DFT results

When Ca2AuPb (space group P4/mmm) is calculated with DFT-r2SCAN, the intraband plasma energy at the r2SCAN level is 5.98 eV, the electrical resistivity of a square nanowire 8 nm wide at 300 K (r2SCAN) is 16.5 uOhm cm, the Ziman resistivity ρe-ph at T = 77 K (r²SCAN) is 3.52 uOhm cm, the phonon-limited temperature coefficient of resistivity α (r2SCAN, 300 K) is 0.34 % per K, the τ_Drude (300 K, r2SCAN) is 8.9 fs and the electrical resistivity anisotropy ratio (max/min) is 2.75.